Calculated properties

When a lead substitutional on sodium in eitelite Na2MgC2O6 (substituted fraction x = 1/8) is calculated with r2SCAN, the unit-cell parameter a is 4.995 Å, the lattice parameter c is 16.31 Å, the avg. dopant–NN distance (6 neighbors) is 2.615 Å and the ΔV/V (per-atom volumes) is 3.824 %. We ran rev-vdW-DF2 on a neutral Se vacancy (site 1 of 3) in WMoSSe3 (space group P3m1) (24-atom cell) and found that its average outward breathing displacement of the defect's nearest neighbours is -0.050 Å and its largest displacement magnitude among host-lattice atoms is 0.062 Å. We ran PBE on GeSi2N4 (space group Pm, No. 6) and found that its unit-cell parameter a is 7.785 Å, its lattice parameter b is 2.985 Å and its lattice parameter c is 7.814 Å. When 1T-PtSe2 (space group P-3m1, No. 164) is calculated with rev-vdW-DF2, the enthalpy of formation is -0.37 eV atom⁻¹.